compound; space group; method; frequency of the lowest Γ-point optical mode (negative values denote imaginary frequencies) [cm⁻¹]
monoclinic ScCoTiSi₂; C2/m; PBEsol; 146.5